| Formula | Case | Method | Result |
|---|---|---|---|
| [In(C3H2O4)(H2O)4]⁺ in aqueous solution | octahedral, singlet, ligand bound by 2 carboxyl O; ligand, in any protonation state: malonate | ωB97M-V/SMD//B3LYP-D4 with no outer waters | Wiberg bond order from In to the ligand's carboxyl O 0.41; lowest Wiberg bond order from In to water 0.29; highest Wiberg bond order from In to water 0.30 |
| [In(C3H3O4)(H2O)5]²⁺ in aqueous solution | octahedral, singlet, ligand bound by 1 carboxyl O, protonated at carboxyl O; ligand, in any protonation state: malonate | ωB97M-V/SMD//B3LYP-D4 with no outer waters | Wiberg bond order from In to the ligand's carboxyl O 0.41; lowest Wiberg bond order from In to water 0.31; highest Wiberg bond order from In to water 0.33 |
| [In(C2H2O2S)(H2O)4]⁺ in aqueous solution | distorted octahedral, singlet, ligand bound by 1 carboxyl O and 1 thiol S; ligand, in any protonation state: thioglycolate | ωB97M-V/SMD//B3LYP-D4 with no outer waters | Wiberg bond order from In to the ligand's carboxyl O 0.37; Wiberg bond order from In to the ligand's thiol S 0.83; lowest Wiberg bond order from In to water 0.26; highest Wiberg bond order from In to water 0.28 |